DFT results

crystal  space group  method  remark  excess enthalpy over a mechanical mixture of C2/m Ge₃As₂P and C2/m Ge₃As₂Sb [meV per atom]
Ge6As4SbP  Cm  LDA  doubtful: it includes the strain energy of another functional's geometry  5.784